First-principles data

[r²SCAN+rVV10] SbTeSe [C2/m] (remark: may be too low, without LO-TO splitting): highest phonon frequency = 232 cm-1